We ran r²SCAN on an O atom (bonded to 1 In, 1 Ga and 1 Zn; 2.80 Å from the defect) at an O vacancy holding one H (charge -1; as H on metal; the missing O was bonded to 2 Ga and 2 Zn; nearest metals Ga at 1.8 Å, Zn at 2.5 Å, Ga at 2.9 Å, In at 3.3 Å and Zn at 3.5 Å) in amorphous InGaZnO4 of low density (5.24 g/cm³) (remark: not checked against measurements; a learned potential made the glass; it may ionize in a larger cell; metals trap two of the electrons, and in HSE06 such forms are almost never as stable as charge +1; includes a lasting rearrangement of the glass; without the cell's charged background, about 0.2 eV higher per unit of positive charge; with the core hole its sign may differ) and found that its initial-state O 1s binding energy relative to the average for oxygen in the defect-free film is -0.15 eV and its O 1s BE shift (initial state only, same atom, defective minus pristine) is -0.25 eV.